Computed values

NiPdIn2 (space group Pmm2) (-1% biaxial strain in the (001) plane) was studied in DFT (r2SCAN), where its maximum distance from Ni to its first-shell neighbors equals 3.194 angstrom and its strain along the (001) plane normal equals 1.029 %.

Co2Ni3Al3 (space group Amm2) was studied in DFT (PBEsol), where its maximum distance from Ni to its first-shell neighbors equals 2.945 angstrom.

Within DFT (r2SCAN), OsRhPtNi (space group Pmmm) (+3.6% biaxial strain in the (010) plane) is found to have a maximum distance from Ni to its first-shell neighbors of 2.767 angstrom and a strain along the (010) plane normal of -3.433 %.

Within DFT (r2SCAN), VNi5 (space group Cmmm) (-1.5% uniaxial strain along [001]) is found to have a maximum distance from Ni to its first-shell neighbors of 2.529 angstrom and a mean strain normal to the load axis of 0.580 %.

Within DFT (r2SCAN), Ba4Ni (space group Fdd2) (-1% biaxial strain in the (001) plane) is found to have a maximum distance from Ni to its first-shell neighbors of 3.156 angstrom and a strain along the (001) plane normal of 0.984 %.

Within r2SCAN+rVV10, NiAlCl6 (space group C2/m) (+1.5% biaxial strain in the (100) plane) is found to have a maximum distance from Ni to its first-shell neighbors of 2.362 angstrom and a strain along the (100) plane normal of -0.647 %.

Within r2SCAN+rVV10, Ni2Se (space group Cmcm) (-1% uniaxial strain along [001]) is found to have a maximum distance from Ni to its first-shell neighbors of 2.513 angstrom and a mean strain normal to the load axis of 0.333 %.

Within DFT (r2SCAN), Ni5Sn (space group Cmmm) (+2% biaxial strain in the (001) plane) is found to have a maximum distance from Ni to its first-shell neighbors of 2.667 angstrom and a strain along the (001) plane normal of -2.678 %.

Within DFT (r2SCAN), La2LuNiAl3Ge2 (space group Amm2) (+2% uniaxial strain along [010]) is found to have a maximum distance from Ni to its first-shell neighbors of 3.019 angstrom and a mean strain normal to the load axis of -0.614 %.

NiPt3Te4 (space group Fmmm) was studied in DFT (r2SCAN), where its maximum distance from Ni to its first-shell neighbors equals 2.507 angstrom.

MnFe3Pd3Ni (space group Pmm2) (+1.6% biaxial strain in the (001) plane) was studied in DFT (r2SCAN), where its maximum distance from Ni to its first-shell neighbors equals 2.767 angstrom and its strain along the (001) plane normal equals -1.124 %.

Within DFT (r2SCAN), Ni6Cu5Al (space group Immm) is found to have a maximum distance from Ni to its first-shell neighbors of 2.534 angstrom.

Fe5Pt4Ni (space group Pmmm) was studied in DFT (PBEsol), where its maximum distance from Ni to its first-shell neighbors equals 2.663 angstrom.

Ti3Ni4Ge4 (space group Immm) was studied in DFT (r2SCAN), where its maximum distance from Ni to its first-shell neighbors equals 2.774 angstrom.

MnNiV2O7 (space group C2) (-3% uniaxial strain along [001]) was studied in DFT (r2SCAN) (remark: not the ground state), where its maximum distance from Ni to its first-shell neighbors equals 2.069 angstrom and its mean strain normal to the load axis equals 1.298 %.

Co3Ni7 (space group Amm2) (+2% uniaxial strain along [100]) was studied in DFT (PBEsol), where its maximum distance from Ni to its first-shell neighbors equals 2.485 angstrom and its mean strain normal to the load axis equals -0.682 %.

TaNi3 (space group Pmmn) (+2% uniaxial strain along [100]) was studied in DFT (r2SCAN), where its maximum distance from Ni to its first-shell neighbors equals 2.652 angstrom and its mean strain normal to the load axis equals -0.518 %.

Within DFT (r2SCAN), Co5Ni3 (space group Cmmm) is found to have a maximum distance from Ni to its first-shell neighbors of 2.491 angstrom.

RhNiAgIn3 (space group Amm2) (-1% biaxial strain in the (001) plane) was studied in DFT (r2SCAN), where its maximum distance from Ni to its first-shell neighbors equals 2.785 angstrom and its strain along the (001) plane normal equals 1.008 %.

Fe7Ni (space group Pmmm) was studied in DFT (PBEsol), where its maximum distance from Ni to its first-shell neighbors equals 2.437 angstrom.

Within DFT (r2SCAN), NiAl2 (space group C2/m) (+1.5% biaxial strain in the (100) plane) is found to have a maximum distance from Ni to its first-shell neighbors of 2.907 angstrom and a strain along the (100) plane normal of -0.812 %.

Nb2Ni2Zn3 (space group C2/m) (+1% uniaxial strain along [010]) was studied in DFT (r2SCAN), where its maximum distance from Ni to its first-shell neighbors equals 2.808 angstrom and its mean strain normal to the load axis equals -0.385 %.

Fe3Co2Pt6Ni (space group Amm2) (at 4.5 GPa) was studied in DFT (PBEsol), where its maximum distance from Ni to its first-shell neighbors equals 2.669 angstrom and its volume change equals -1.747 %.

Within DFT (r2SCAN), B31 NiSi is found to have a maximum distance from Ni to its first-shell neighbors of 2.696 angstrom.

Within DFT (r2SCAN), FePtNi4 (space group Cmmm) (+1.5% biaxial strain in the (100) plane) is found to have a maximum distance from Ni to its first-shell neighbors of 2.626 angstrom and a strain along the (100) plane normal of -1.760 %.

Within DFT (r2SCAN), Ni3AgSn2Sb (space group Cm) (-3% biaxial strain in the (100) plane) is found to have a maximum distance from Ni to its first-shell neighbors of 2.918 angstrom and a strain along the (100) plane normal of 4.274 %.

Within DFT (r2SCAN), NbNi3 (space group Pmmn) (-3% uniaxial strain along [100]) is found to have a maximum distance from Ni to its first-shell neighbors of 2.737 angstrom and a mean strain normal to the load axis of 0.927 %.

SrPdNiGa5 (space group Imm2) was studied in DFT (PBEsol), where its maximum distance from Ni to its first-shell neighbors equals 2.539 angstrom.